Simulation summary

r²SCAN gives monoclinic Hf₂YCa₃As₆ in C2/m, No. 12 a near-Fermi-level density of states (DOS, window half-width ≈ 0.4 eV) of 0.271 states/eV per atom. r²SCAN+D3(BJ)-ATM predicts that monoclinic ZrSc₅Sb₆ in C2/m, No. 12 has a near-Fermi-level density of states (DOS, window half-width ≈ 0.4 eV) of 0.284 states/eV per atom. r²SCAN gives a neutral Ni-on-Co antisite (next to 8 Co, 1 Fe and 3 Ni) in FeCo8Ni3 in P-31m (36-atom cell) a near-Fermi-level density of states (DOS, window half-width ≈ 0.4 eV) of 0.811 states/eV per atom, a spin polarization near EF of -64.07 %, a net spin magnetisation per cell of 56.97 μB and a largest on-site spin moment of 2.857 μB. HSEsol predicts that a neutral missing molybdenum atom in cubic NiMo₃ in Pm-3n, No. 223 (periodic cell with 32 atoms) has a near-Fermi-level density of states (DOS, window half-width ≈ 0.4 eV) of 0.762 states/eV per atom. GGA-PBEsol gives a tantalum dopant on a scandium site (next to 2 C and 1 N) in monoclinic Sc₄CNSe₂ in P2/m, No. 10 (1-in-16 replacement) a near-Fermi-level density of states (DOS, window half-width ≈ 0.4 eV) of 0.304 states/eV per atom. SG4 gives Ti2ZnN in P63/mmc a near-Fermi-level density of states (DOS, window half-width ≈ 0.4 eV) of 0.553 states/eV per atom. GGA-PBEsol gives a potassium dopant on a barium site in cubic PtBaGe in P2₁3, No. 198 (with 12.5% potassium) a near-Fermi-level density of states (DOS, window half-width ≈ 0.4 eV) of 0.362 states/eV per atom. LDA predicts that Ti substituting for Mo in MgMoFe4 in F-43m (1 in 4) (remark: doubtful) has a near-Fermi-level density of states (DOS, window half-width ≈ 0.4 eV) of 1.067 states/eV per atom, a spin polarization near EF of -6.73 %, a net spin magnetisation per cell of 23.28 μB and a largest on-site spin moment of 1.641 μB. r²SCAN+rVV10 predicts that an iron dopant on a molybdenum site in hexagonal Mo₂WZrS₈ in P-6m2, No. 187 (1-in-6 replacement) has a near-Fermi-level density of states (DOS, window half-width ≈ 0.4 eV) of 0.228 states/eV per atom, a spin polarization near EF of 36.53 %, a net spin magnetisation per cell of 1.962 μB and a largest on-site spin moment of 1.746 μB. HSE12s predicts that a tin dopant on a gallium site in a sheet of GaNi₃Te₂ (with 25% tin) has a near-Fermi-level density of states (DOS, window half-width ≈ 0.4 eV) of 0.408 states/eV per atom. GGA-PBEsol predicts that an indium dopant on a silicon site in tetragonal CoSi₄ in I4/mmm, No. 139 (1-in-20 replacement) has a near-Fermi-level density of states (DOS, window half-width ≈ 0.4 eV) of 0.288 states/eV per atom. r²SCAN+rVV10+SOC predicts that an indium dopant on a germanium site (site 2 of 3) in monoclinic Ge₃Sb₂Se₃Te₃ in Cm, No. 8 (1-in-9 replacement) has a near-Fermi-level density of states (DOS, window half-width ≈ 0.4 eV) of 0.274 states/eV per atom.